Calculated properties

A (1 0 0)-oriented surface of orthorhombic GaB₂As₂Sb in Imm2 (film thickness 3.5 Å) was studied in r²SCAN, where its average nearest-neighbor distance equals 2.104 Å, its film thickness (nucleus to nucleus) equals 2.602 Å and its shortest interatomic distance equals 1.986 Å. A (0 1 0)-oriented surface of monoclinic Zr₂TiRuN₄ in P2₁/m (film thickness 8.0 Å) was studied in r²SCAN, where its average nearest-neighbor distance equals 2.048 Å, its film thickness (nucleus to nucleus) equals 6.679 Å and its shortest interatomic distance equals 1.930 Å. Within r²SCAN, a (101̄0)-oriented surface of hexagonal Cu₂Si in P6̄2m (film thickness 21.9 Å) is found to have an average nearest-neighbor distance of 2.449 Å, a film thickness (nucleus to nucleus) of 20.15 Å and a shortest interatomic distance of 2.331 Å. Within PBEsol, a (0 0 1)-oriented surface of monoclinic CoNi in C2/m (film thickness 11.3 Å) is found to have an average nearest-neighbor distance of 2.410 Å, a film thickness (nucleus to nucleus) of 9.626 Å and a shortest interatomic distance of 2.388 Å. An isolated sheet of HfVS₂TeSe was studied in r²SCAN, where its average nearest-neighbor distance equals 2.521 Å, its vertical distance between the top and bottom atoms equals 3.852 Å, its a equals 7.153 Å, its unit-cell parameter b equals 12.38 Å, its mean nearest-neighbour (NN) distance of tellurium for a coordination number of 3 equals 2.824 Å and its mean nearest-neighbour (NN) distance of selenium for a coordination number of 3 equals 2.615 Å. Within HSE06, the (001) surface of CoTeO3 in Pnma (10.5 Å film) (remark: not the ground state) is found to have an average nearest-neighbor distance of 1.904 Å, a film thickness (nucleus to nucleus) of 10.23 Å and a shortest interatomic distance of 1.872 Å. Within r²SCAN, a (112̄0)-oriented surface of rhombohedral CaZn in R3̄m (film thickness 4.3 Å) is found to have an average nearest-neighbor distance of 2.765 Å, a film thickness (nucleus to nucleus) of 2.138 Å and a shortest interatomic distance of 2.487 Å. A (1 1 0)-oriented surface of tetragonal Hf₂MnIr in P4/mmm (film thickness 4.5 Å) was studied in r²SCAN, where its average nearest-neighbor distance equals 2.669 Å, its film thickness (nucleus to nucleus) equals 2.487 Å and its shortest interatomic distance equals 2.664 Å. A (1 0 0)-oriented surface of tetragonal Cu₂AlBSe₄ in I4̄ (film thickness 13.4 Å) was studied in HSE06, where its average nearest-neighbor distance equals 2.170 Å, its film thickness (nucleus to nucleus) equals 14.18 Å and its shortest interatomic distance equals 1.868 Å. Within HSE06, a (112̄0)-oriented surface of trigonal CdCo₂F₆ in P3̄1m (film thickness 10.3 Å) is found to have an average nearest-neighbor distance of 2.032 Å, a film thickness (nucleus to nucleus) of 9.990 Å and a shortest interatomic distance of 1.936 Å. A (1 1 0)-oriented surface of tetragonal Co₄Pt₃Pd₂Ni in P4/mmm (film thickness 3.8 Å) was studied in PBEsol, where its average nearest-neighbor distance equals 2.447 Å, its film thickness (nucleus to nucleus) equals 1.924 Å and its shortest interatomic distance equals 2.363 Å. Within PBEsol, a (0 1 0)-oriented surface of monoclinic K₂BaCd₂Te₄ in C2/m (film thickness 4.6 Å) is found to have an average nearest-neighbor distance of 2.923 Å, a film thickness (nucleus to nucleus) of 5.019 Å and a shortest interatomic distance of 2.661 Å. Within r2SCAN+rVV10, an isolated sheet of monoclinic Mn₂SnS₆ in C2/m (1L nanosheet) is found to have an average nearest-neighbor distance of 2.369 Å, a vertical distance between the top and bottom atoms of 2.853 Å, an a of 3.471 Å and a unit-cell parameter b of 17.98 Å. A (112̄0)-oriented surface of trigonal RaSr₂S₃ in P3̄m1 (film thickness 8.7 Å) was studied in HSE06, where its average nearest-neighbor distance equals 2.924 Å, its film thickness (nucleus to nucleus) equals 6.837 Å and its shortest interatomic distance equals 2.865 Å. A (0 1 0)-oriented surface of orthorhombic ZrCuGa in Pnma (film thickness 6.2 Å) was studied in r²SCAN, where its average nearest-neighbor distance equals 2.567 Å, its film thickness (nucleus to nucleus) equals 4.465 Å and its shortest interatomic distance equals 2.436 Å. Within PBEsol, a (1 1 0)-oriented surface of tetragonal Ni₄Zn in I4/m (film thickness 11.7 Å) is found to have an average nearest-neighbor distance of 2.411 Å, a film thickness (nucleus to nucleus) of 10.70 Å and a shortest interatomic distance of 2.354 Å.